When a (010)-oriented monoclinic ordered Cd0.75Hg0.25Te surface (Cm) (film thickness 11.5 Å) is calculated with PET-OMat-S (machine-learned potential), the surface energy γ is 0.14 J/m2. When a (11-20)-oriented hexagonal CoRh surface (P-6m2) (film thickness 5.3 Å) is calculated with MACE-MPA-0 (machine-learned potential), the surface energy γ is 2.30 J/m2. When the (10-10) surface of NiAs-type PtSb (P63/mmc) (11.0 Å film) is calculated with PET-OMAD-S (machine-learned potential), the surface energy γ is 0.67 J/m2. When a (110)-oriented tetragonal Al2NiRh surface (P4/mmm) (film thickness 6.3 Å) is calculated with PET-OMat-S (machine-learned potential), the surface energy γ is 1.57 J/m2. We ran DFT-r2SCAN on a (110)-oriented body-centered cubic tantalum surface (film thickness 11.6 Å) and found that its surface energy γ is 2.54 J/m2. In the lab, Ta (bcc, Im-3m) shows a mean surface energy of 2.9 J/m² (best value, extrapolated to 0 K). When a (11-20)-oriented rhombohedral ZnNiSe2 surface (R-3m) (film thickness 7.2 Å) is calculated with DFT-r2SCAN, the surface energy γ is 0.63 J/m2. When a (11-20)-oriented trigonal Pb3S2Se surface (P-3m1) (film thickness 8.4 Å) is calculated with DFT-PBEsol, the surface energy γ is 0.35 J/m2. When a (100)-oriented monoclinic CuSrBaO3 surface (C2/m) (film thickness 19.5 Å) is calculated with DFT-PBE, the surface energy γ is 0.42 J/m2. We ran DFT-r2SCAN on the (001) surface of EuO (Fm-3m) (9.9 Å film) (remark: doubtful: it includes the strain energy of another functional's geometry) and found that its surface energy γ is 0.62 J/m2. When a (10-10)-oriented trigonal Mo2W surface (P-3m1) (film thickness 3.8 Å) is calculated with DFT-PBE (remark: doubtful: it includes the strain energy of another functional's geometry), the surface energy γ is 3.00 J/m2. We ran DFT-r2SCAN on a (100)-oriented tetragonal strontium disilicide surface (film thickness 8.8 Å) (remark: doubtful: it includes the strain energy of another functional's geometry) and found that its surface energy γ is 0.87 J/m2. When a (010)-oriented orthorhombic nickel germanide surface (film thickness 6.8 Å) is calculated with DFT (LDA), the surface energy γ is 1.85 J/m2. We ran WC on a (10-10)-oriented hexagonal zirconium nitride surface (P6_3/mmc) (film thickness 11.0 Å) (remark: doubtful: it includes the strain energy of another functional's geometry) and found that its surface energy γ is 2.39 J/m2. When a (10-11)-oriented rhombohedral Cu3Ni2 surface (R-3m) (film thickness 6.4 Å) is calculated with DFT-r2SCAN (remark: doubtful: it includes the strain energy of another functional's geometry), the surface energy γ is 2.23 J/m2. When a (0001)-oriented alpha-quartz silica surface (P3_121) (film thickness 9.2 Å) is calculated with DFT-r2SCAN (remark: doubtful: it includes the strain energy of another functional's geometry), the surface energy γ is 2.50 J/m2. When SiO2 (quartz, P3121) is measured, the mean surface energy is 0.78 J/m² (powder). When a (11-20)-oriented wurtzite zinc sulfide surface (film thickness 5.8 Å) is calculated with WC (remark: doubtful: it includes the strain energy of another functional's geometry), the surface energy γ is 0.58 J/m2.